DFT results

compound	symmetry	case	theory	remark	result
gas-phase reaction HfCl3(NC4H8) → HfCl3 + NC4H8	-	NC4H8: pyrrolidino	a collision-limit estimate on ωB97M-V//PBE0-D3(BJ)	not checked against measurements	log10(k∞,max/s⁻¹) at 200 °C -24.7; log10(k∞,max/s⁻¹) at 300 °C -17.1; log10(k∞,max/s⁻¹) at 400 °C -11.7
Ca1 Pd2 Si2	No. 139	r2SCAN-relaxed structure	HSE06 + Boltzmann transport with a constant mean free path	the same calculation in r2SCAN missed its lab check	Hall carrier density at 295 K from the absolute value of the average Hall coefficient 13.9 ×10²² cm⁻³; ratio of Hall mobility to mean free path (in nm) at 295 K 0.402 cm2/V·s
H2O2-induced Ti–N bond breaking without O–O dissociation at an oxidized titanium nitride surface in water (cluster model: Ti(OH)3-NHTi(OH)3)	-	3 additional explicit water molecules, 1 M etchant, pathway in which the metal first binds the incoming group	ωB97M-V/C-PCM//B3LYP-D4	this method missed its lab check; the metal has fewer neighbors than in many solids, so may react far more easily than its film; the metal may hold too few waters; ωB97M-V's barriers on metals are below measured ones; forms with a further bridge, which can be much lower, were left out	activation free energy at 25 °C (largest rise from the reactants or any earlier minimum) 56.8 kJ mol⁻¹; log₁₀(k_TST/s⁻¹) per bond (25 °C, [etchant] = 1 M) 2.8
IGZO (InGaZnO4)	No. 10	Ir_Ga, Ga and Zn ordered in rows, charge +1, spin 1/2, about Cs symmetry, nucleus: Zn with 4 O at 1.95 to 2.05 Å, 3.45 Å from the atom with the most spin, mean of 2 alike	PBEsol on HSE06 geometries	the isotropic part lacks core polarization	isotropic hyperfine coupling constant of ⁶⁷Zn 11.8 MHz; axial component (A∥ − A_iso)/2 of the ⁶⁷Zn hyperfine tensor 1.38 MHz
amorphous carbon-doped silicon oxide (SiCOH) with a methyl/Si molar ratio of two thirds (represented by Si27C18O45H54)	-	reaction Si-CH3 + H2O → Si-OH + CH4 of one molecule with one Si-CH3 bond, for one representative 1.84 Å Si–C bond, attacked Si coordinated by 3 O and 1 C, leaving C by 3 H and 1 Si, at 110°, 111° and 111° to the breaking bond	PBE0-D3(BJ) on r2SCAN+rVV10 geometries	barely checked against measurements; the glass is a bond-switching model; probably about 0.2 eV too low, to judge by coupled cluster on molecules	TS energy (relative to the isolated molecule and bare glass) 1.84 eV; energy barrier relative to the most stable pre-reaction complex at the bond 2.20 eV
a free-standing (011) film of 3 cation layers cut from antipolar orthorhombic (Pbca) Hf0.5Zr0.5O2	-	indexed on a 10.0 × 5.2 × 5.1 Å cell, Hf and Zr in alternate planes, bare	r2SCAN+rVV10	this method missed its lab check; the film left that phase as it relaxed, and what it became depends on the search	percent change in the distance between cation planes 1 and 2 with respect to the bulk (counting from the side with the higher vacuum level) -18.9 %; percent change in the distance between cation planes 2 and 3 with respect to the bulk (counting from the side with the higher vacuum level) -1.1 %
amorphous phase of In-Ga-Zn-O with 10:1:1 cation stoichiometry	-	In atom (bonded to 6 O; 3.64 Å from the defect) at interstitial H (charge -1; as H on metal; nearest metals In at 1.9 Å, In at 2.2 Å, In at 2.6 Å, In at 3.2 Å and In at 3.3 Å)	r2SCAN	not checked against measurements; a learned potential made the glass; usually not the lowest form at this charge; without the cell's charged background, about 0.2 eV higher per unit of positive charge; with the core hole its sign may differ	initial-state In 1s core-level binding energy shift relative to the In average in the defect-free film -0.01 eV; initial-state In 1s core-level shift (CLS) from the same atom's binding energy in the pristine structure -0.04 eV
CH3CH* dissociation to CH2CH* + H* over ε-TaN(10-11) with N termination	-	-	harmonic transition-state theory on r2SCAN+rVV10//rev-vdW-DF2	the same calculation in rev-vdW-DF2 missed its lab check on barriers; the barrier may be too low, as DFT didn't follow the whole path	log10 k_fwd (s⁻¹) at 200 °C 7.5; log10 k_fwd (s⁻¹) at 300 °C 8.4; log10 k_fwd (s⁻¹) at 400 °C 9.1; lg(k_rev/s⁻¹) at 300 °C, site-normalised, unit coverages 0.8
(101)-oriented α-cristobalite SiO2 with a single-silanol surface concentration of 4.9 × 10¹⁴ cm⁻²	-	Ga atom (bonded to 3 C, and to O of the surface) of intact adsorbed GaMe3, at a coverage of 0.61/nm²	PBEsol ΔSCF on r2SCAN+rVV10 geometries	its lab check passed, but had no case like this; its calibration, in a metal, may not carry over	BE(Ga 2p3/2) relative to E_vac of the surface prior to adsorption (single-line experimental calibration) 1121.83 eV
Si2Cl6* → 2 SiCl3* on Co/Si-terminated CoSi(100)	-	-	harmonic transition-state theory on optB88-vdW//rev-vdW-DF2	the same calculation in rev-vdW-DF2 missed its lab check on barriers	log10 k_fwd (s⁻¹) at 200 °C 10.1; log10 k_fwd (s⁻¹) at 300 °C 10.7; log10 k_fwd (s⁻¹) at 400 °C 11.1; lg(k_rev/s⁻¹) at 300 °C, site-normalised, unit coverages -0.3; log10 of the reactive sticking coefficient at 300 °C 0.0
gas-phase reaction Hf(vinyl)Cl3 → HfCl3 + vinyl	-	-	PBE0-D3(BJ)	not checked against measurements	bond dissociation enthalpy at 298 K 346.7 kJ mol⁻¹; ΔS(298 K, 1 bar) for the reaction 162 J/(mol K)
bare Ir(111)	-	reaction Ru(EtCp)2 → C14H17Ru* + H* (dissociative adsorption), 1.02 nm² cell	RPBE//r2SCAN+rVV10	r2SCAN+rVV10 missed its lab check on barriers; a lower path may exist; other bonds change too	barrier height with respect to the start of the path 0.91 eV; ΔE‡ measured from the infinitely separated reactants 2.02 eV; activation energy of the reverse reaction 0.50 eV; max(E_j − E_i) over all states i and later states j of the reaction path 2.02 eV
rock-salt magnesium oxide	-	N_O-H_i pair, lowest-energy configuration for each charge state	HSE06	not checked against measurements	charge-state +1 relaxation volume, Fermi level pinned to the valence band edge 6.5 Å³; relaxation volume (charge state +1, electron reservoir at the CBM) 16.8 Å³
Si(100)-(2×1), with one F on each dimer atom	-	surface F atom (bonded to B of the adsorbate; 0.5 Å above the adsorbate-free surface's top heavy atom) beside reacted BCl3 (split into BCl2F (with F from the slab, with no bond to the surface) and Cl (on Si)), coverage 0.85 per nm²	HSE06 ΔSCF on r2SCAN+rVV10 geometries	its lab check passed, but had no case like this; other products may be lower	BE(F 1s) relative to E_vac of the surface prior to adsorption (single-line experimental calibration) 692.97 eV
gas-phase dissociative ionization e⁻ + W(tBu)Cl5 → WCl5⁺ + tBu + 2 e⁻	-	-	B2GP-PLYP-D3(BJ)//ωB97X-D3(BJ)	not checked against measurements	thermochemical threshold at 0 K 9.28 eV
SiO2 (nitrided) on SiC (4H polytype, polar planes)	-	Si atom (bonded to 4 O at 1.61 to 1.65 Å; 2.8 Å from the defect's centre; 2.1 Å into the amorphous SiO2 from the interface at the C face (000-1) of 4H-SiC) at interstitial O (charge 0; 0.5 Å into the 4H-SiC from the interface at the C face (000-1) of 4H-SiC) in a stack	HSE06	one small model of the interface; a lower structure may be missing	ground-state intrinsic atomic orbital (IAO) charge on the silicon atom 1.81 e
atomic Br adsorbate/Al3Sc(111) (mixed Al/Sc termination)	-	-	r2SCAN+rVV10//rev-vdW-DF2	the same calculation in rev-vdW-DF2 missed its lab check on binding energies	harmonic ΔG_ads at 200 °C, 10 Pa -2.65 eV; harmonic ΔG_ads at 300 °C, 10 Pa -2.45 eV; harmonic ΔG_ads at 400 °C, 10 Pa -2.25 eV
Si2H6 adsorbed on single-layer MoS2 without a substrate	-	associative (non-dissociative) adsorption at 0.72 nm⁻²	r2SCAN+rVV10	-	shift in the local vacuum level above the surface upon adsorption -0.01 eV
HfO2(-111) (monoclinic, clean surface)	-	Si atom (in C3H9Si; bonded to 3 C, and to O of the surface) of reacted SiMe3(NHSiMe3) (split into C3H9Si (on O) and C3H10NSi (on Hf)), at a coverage of 0.76/nm²	r2SCAN+rVV10	other products may be lower	shortest Si-C bond distance 1.85 angstrom; longest Si-C bond distance 1.87 angstrom; r(Si_ads–O_surf) 1.66 angstrom; height h above the top non-H atom of the adsorbate-free slab 1.7 angstrom
non-crystalline Al2O3 with 7.2 surface OH groups per square nanometer	-	reaction O-H* + HfCl4 → O-HfCl3* + HCl at a full inhibitor layer of (dimethylamino)trimethylsilane (bound by SiMe3(NMe2) + H* → SiC3H9* + C2H7N; 2.7 per nm²), supercell area of 1.11 nm²	optB88-vdW//r2SCAN+rVV10	not checked against measurements; one patch of a glass that a learned potential made; the slab has a lower form	transition-state level, with the zero of energy at the separated reactants -0.12 eV; activation barrier from the adsorbed state 0.68 eV; change in transition-state energy on inhibition, inhibited minus uninhibited, most favourable site on each surface 1.40 eV; adsorbed-product state energy with respect to the isolated reactants -0.30 eV; energy of the separated products relative to the separated reactants -0.20 eV
pristine W(110)	-	C atom (in C6H6N; bonded to H and 2 C, and to 2 W of the surface) of the adsorbed product of the step aniline → NHPh* + H* (aniline dissociates at a bond to H), at a coverage of 0.88/nm²	r2SCAN ΔSCF on r2SCAN+rVV10 geometries	not checked against measurements; the product may have lower forms	ΔE_B(C 1s) with Φ of the adsorbate-free surface added, referenced to the C site in gaseous PhNH2 bonded to H and 2 C at heavy-atom distances of 1.39 and 1.40 Å -0.49 eV; initial-state part of the C 1s shift (relative to C bonded to H and 2 C in gaseous aniline, 1.39 and 1.40 Å from its heavy neighbours, after adding the adsorbate-free surface's work function) 2.36 eV; final-state (screening) part of the C 1s shift (relative to C bonded to H and 2 C in gaseous aniline, 1.39 and 1.40 Å from its heavy neighbours, after adding the adsorbate-free surface's work function) -2.85 eV
a shorted capacitor of polar (Pca21) HfO2 (001) between RuAl(110) electrodes	-	8 cation planes thick, CsCl-type RuAl strained to fit the film, abrupt single-domain model, polarization counted from cubic fluorite	TASK on r2SCAN+rVV10 geometries	the same calculation in HSE06 missed its lab check	electron injection barrier at the electrode from which the polarization points away 2.35 eV; electron Schottky barrier height with polarization pointing toward the interface 2.84 eV; hole barrier height for polarization directed away from the interface 3.53 eV; φ_Bp at the interface where P points from the film into the electrode 3.04 eV
gaseous n-C6H14	-	name: hexane	B2GP-PLYP-D3(BJ)//ωB97X-D3(BJ)	-	vertical ionization potential 10.73 eV; adiabatic ionisation energy 9.77 eV
bare TiN(100) surface	-	ordered monolayer of the carboxylic acid C11H5F17O2 (R-COOH → RCOO* + ½ H2, R = 1H,1H,2H,2H-perfluorodecyl), molecular coverage 3.2 nm⁻², 2 per periodic cell	rev-vdW-DF2	this kind of calculation missed its lab check; such tilts were far too large	average cant angle of the tails, measured from the surface normal 34 °